First-principles data

Ni6CoSi7 (#123), -1.5% biaxial strain in the (100) plane; DFT (r2SCAN) (remark: doubtful); energy relative to the unstrained cell: 0.754 meV/atom
ordered In0.2Ga0.2Al0.6Sb (#160), +3% biaxial strain in the (0001) plane; DFT-PBEsol; energy relative to the unstrained cell: 17.51 meV/atom; mean in-plane stress, positive in tension: 2.930 GPa
FeNi7B4 (#35), +4.5% shear strain between [001] and [010]; HSE12 (remark: doubtful); energy relative to the unstrained cell: 5.992 meV/atom; shear stress: 4.805 GPa
In5AlP5Sb (#25), -1% uniaxial strain along [100]; DFT-PBEsol; energy relative to the unstrained cell: 0.714 meV/atom; uniaxial stress, positive in tension: -0.877 GPa
Y2AuPd3 (#99), +1.5% uniaxial strain along [100]; hybrid DFT (HSE06); energy relative to the unstrained cell: 0.919 meV/atom; uniaxial stress, positive in tension: 0.923 GPa
FeAg3F7 (#65), +5.4% shear strain between [100] and [001]; SevenNet-0 (machine-learned potential); energy relative to the unstrained cell: 1.426 meV/atom; shear stress: 0.556 GPa
Mo2AlN (#194), -1% biaxial strain in the (11-20) plane; PET-OMat-S (machine-learned potential); energy relative to the unstrained cell: 2.670 meV/atom; mean in-plane stress, positive in tension: -3.114 GPa
TeBr (#12), +3.38% shear strain between [010] and [100]; r2SCAN+D3(BJ); energy relative to the unstrained cell: 1.594 meV/atom; shear stress: 0.453 GPa
Ti3Co5Al2 (#123), +2.4% biaxial strain in the (001) plane, other dimensions held; PET-OMat-S (machine-learned potential); energy relative to the unstrained cell: 15.94 meV/atom; mean in-plane stress, positive in tension: 7.996 GPa
In5GaSb6 (#21), +3% biaxial strain in the (010) plane, other dimensions held; MACE-MPA-0 (machine-learned potential); energy relative to the unstrained cell: 16.76 meV/atom; mean in-plane stress, positive in tension: 2.410 GPa
NiAl3 (#47), -1.6% biaxial strain in the (010) plane; EAM (force field); energy relative to the unstrained cell: 2.702 meV/atom; mean in-plane stress, positive in tension: -2.162 GPa
Pt5InGe (#123), -1.5% biaxial strain in the (001) plane; MACE-MPA-0 (machine-learned potential); energy relative to the unstrained cell: 5.453 meV/atom; mean in-plane stress, positive in tension: -3.571 GPa